Calculated properties

compound & case & functional & remark & reaction energy (each species adsorbed separately) [eV] \\
\hline
elementary step *AlH(N(CH$_3$)$_3$) → *AlH + *N(CH$_3$)$_3$ on the (110) surface of molybdenum & - & RPBE//rev-vdW-DF2 & this method puts whole depositions too far uphill & 0.89 \\
ring-to-chain isomerization of adsorbed C6 on Ru(0001) & chain-C6: a chain of bare carbon atoms, ring-C6: a ring of bare carbon atoms & RPBE//rev-vdW-DF2 & not checked against measurements & -0.53 \\